| crystal | symmetry | method | volume [Å³ per atom] |
|---|---|---|---|
| Ag2SnTe3 | Fdd2 | PBEsol | 32.4 |
| Cs2TaCl4I2 | I4/mmm | r2SCAN | 35.9 |
| Mg2SiSe4 | Fd-3m | PBEsol | 22.0 |
| V4Mo2MnFe | Pmm2 | HSE06 | 12.8 |
| Ti3Ag3S8 | R-3m | LDA | 18.8 |
| YScZnIn | F-43m | PET-OMat-S (machine-learned potential) | 22.9 |
| YCuHf2N4 | Cmcm | r2SCAN | 12.0 |
| CsLiSnCl6 | P312 | r2SCAN | 32.1 |